Calculated properties

According to DFT-PBEsol, InAlAs2 (P-4m2) (on the lattice of InAlP2) has a computed band gap of 1.16 eV.

According to PET-OMat-S (machine-learned potential), Ta2NbN3 (Pmc21) (+1% biaxial strain in the (100) plane) has a volume of 11.8 Å³ per atom.